GAM gives the (110) facet of V-Ir compound V₃Ir in Fm3̄m (d_slab = 8.4 Å) (remark: doubtful: it includes the strain energy of another functional's geometry) a specific surface energy of 3.15 J/m^2.

DFT-PBEsol gives the (0001) surface of Pt3In in P63/mmc (6.9 Å film) a specific surface energy of 1.55 J/m^2.

DFT-PBEsol gives Ga₂GeO₅ (010) in Cmcm (d_slab = 9.8 Å) a specific surface energy of 1.09 J/m^2.

PET-MAD-S 1.6 (machine-learned potential) gives the (001) facet of calcium iridium phosphide CaIrP in P2₁3 (d_slab = 9.2 Å) a specific surface energy of 1.42 J/m^2.